{"formula": "Sc6SbAs3S2", "sg": "C2/m, No. 12", "xc": "r2SCAN", "imaginary dielectric function ε_2 (interband only) at 0.5 eV": 6.4, "imaginary dielectric function ε_2 (interband only) at 0.75 eV": 3.9, "imaginary dielectric function ε_2 (interband only) at 1 eV": 4.5, "imaginary dielectric function ε_2 (interband only) at 1.25 eV": 5.8, "imaginary dielectric function ε_2 (interband only) at 1.5 eV": 6.7, "imaginary dielectric function ε_2 (interband only) at 2 eV": 7.8}
{"formula": "MoCrFe4", "sg": "F-43m, No. 216", "xc": "r2SCAN", "average Bader volume of Mo [Å^3]": 16.4, "average Bader volume of Cr [Å^3]": 11.9, "average Bader volume of Fe [Å^3]": 12.1}
{"formula": "Ca2CuAl", "sg": "Amm2, No. 38", "xc": "r2SCAN", "volume-normalized absorption cross section of a small nanosphere in water (400–700 nm) [μm²/μm³]": 39, "volume-normalized absorption cross section of a small nanosphere in water (700–1350 nm) [μm²/μm³]": 5.9}
{"formula": "C13H9MnNO5", "sg": "Imma", "xc": "r2SCAN+rVV10 shifted to the HSE06 gap", "direct optical absorption onset E_onset at 1 μm⁻¹ [eV]": 2.95, "calculated absorption onset energy minus bandgap [eV]": 0.02, "direct optical absorption onset E_onset at 10 μm⁻¹ [eV]": 3.11, "direct absorption coefficient at 589 nm [per μm]": 0.00, "ideal solar conversion efficiency of a 0.5 micron thick PV cell without phonon-assisted absorption [%]": 4.3}
{"formula": "Co3Ir", "sg": "Imm2, No. 44", "xc": "r2SCAN", "Re(ε) at 633 nm": -9.6, "imaginary relative permittivity (2nk) at 633 nm": 38}
{"formula": "NbO2", "sg": "P2/c", "xc": "r2SCAN", "unscreened free-electron (Drude) plasma energy [eV]": 1.55, "smallest eigenvalue of the unscreened plasma frequency tensor [eV]": 1.28, "energy of the lowest plasmon mode [eV]": 3.40, "optical transparency window width ΔE above the plasmon [eV]": 0.00, "−Re(ε)/Im(ε) at a wavelength of 633 nm": 0.20, "absorptance averaged over the solar spectrum in the opaque limit [%]": 60}
{"formula": "Ti2Ta2NbB6", "sg": "Cmmm", "xc": "r2SCAN", "Ta quadrupolar coupling magnitude [MHz]": 657, "highest Ta NQR frequency [MHz]": 138, "EFG tensor eigenvalue V_zz for Nb [×10²¹ V/m²]": 5.67, "Nb quadrupolar asymmetry parameter η_Q": 0.59, "Nb quadrupolar coupling magnitude [MHz]": 43.9, "highest Nb NQR frequency [MHz]": 7.11}
{"formula": "MnNi3Al4", "sg": "P4/mmm, No. 123", "xc": "r2SCAN", "remark": "metallic, and in good metals electrons carry most of the heat", "Pugh's ductility index (B/G)": 1.72, "longitudinal speed of sound [km/s]": 6.52, "shear-wave speed c_s [km/s]": 3.73, "Debye sound velocity v_D [km/s]": 4.15, "Debye temp. [K]": 536, "theoretical minimum κ_L [W/mK]": 1.5}
{"formula": "TlCeMgBr6", "sg": "P-31c, No. 163", "xc": "r2SCAN+U", "energy above the hull (EAH) [meV per atom]": 41, "ρ_calc [g/cm³]": 4.30}
{"formula": "Ca2NiPtO6", "sg": "P2_1/c, No. 14", "xc": "r2SCAN+U", "DOS at E_F with SOC [per eV per atom]": 0.33}
{"formula": "RbAu4In6", "sg": "P-6m2, No. 187", "xc": "r2SCAN", "volume-normalized absorption cross section of a small nanosphere in water (400–700 nm) [μm²/μm³]": 14, "volume-normalized absorption cross section of a small nanosphere in water (700–1350 nm) [μm²/μm³]": 2.5}
{"formula": "Ni7GaGe2", "sg": "I4/mmm, No. 139", "xc": "r2SCAN", "EFG tensor eigenvalue V_zz for Ga [×10²¹ V/m²]": -1.87, "Ga quadrupolar asymmetry parameter η_Q": 0.00, "Ga quadrupolar coupling magnitude [MHz]": 7.73, "highest Ga NQR frequency [MHz]": 3.87, "EFG tensor eigenvalue V_zz for Ge [×10²¹ V/m²]": -0.11, "Ge quadrupolar asymmetry parameter η_Q": 0.00}